DFT results

A neutral copper self-interstitial in trigonal Cu2Al3 in P-3m1, No. 164 (45 atoms per supercell) was studied in DFT (r2SCAN), where its N(E) within ~0.4 eV of EF equals 0.222 states/eV per atom.

Neutral aluminum on the platinum site (site 4 of 4) in orthorhombic Pt10GaAlP2 in Pmmm, No. 47 (28 atoms per supercell) was studied in DFT (PBE), where its N(E) within ~0.4 eV of EF equals 0.326 states/eV per atom.